Simulation summary

Calculations on KSr2ScSi2O8 [P-3m1] with r2SCAN meta-GGA yield a B_0 of 101 GPa. With r2SCAN meta-GGA, we obtain for double perovskite UCaSr2O6 a B_0 of 109 GPa. With r2SCAN meta-GGA, we obtain for Ag3PTe4 [Pmn21, No. 31] a B_0 of 41 GPa. With r2SCAN+rVV10, we obtain for Hf4BN3 [Pm-3m, No. 221] a B_0 of 255 GPa. Calculations on Ti6Co7 intermetallic [R-3m, No. 166] with r2SCAN meta-GGA yield a B_0 of 165 GPa. Calculations on cubic ZrP2O7 [Pa-3, No. 205] with r2SCAN meta-GGA yield a B_0 of 137 GPa. In the lab, it shows a bulk modulus of 39 GPa. With r2SCAN+rVV10, we obtain for Gd2In3Sn3 intermetallic [Pmmm, No. 47] a B_0 of 64 GPa. Calculations on Sb4Se2S [R-3m, No. 166] with r2SCAN+D4 yield a B_0 of 32 GPa. Calculations on the manganese cobalt silicide Mn3Co4Si [I4/mmm, No. 139] with r2SCAN meta-GGA yield a B_0 of 220 GPa. Calculations on Lu11Y12HfO48 [P1, No. 1] with r2SCAN meta-GGA yield a B_0 of 165 GPa. With r2SCAN meta-GGA, we obtain for the indium aluminum oxide InAlO3 [R-3, No. 148] a B_0 of 210 GPa. Calculations on Zn2BeO3 [Cmc21] with r2SCAN meta-GGA yield a B_0 of 172 GPa.